r2SCAN with HSE06 band edges predicts that Mo on Mg's site in MgZnO2 (Pmc21) (an ordered alloy) (remark: a further charge may be stable) has a highest stable charge of 4 e and a lowest stable charge of 1 e.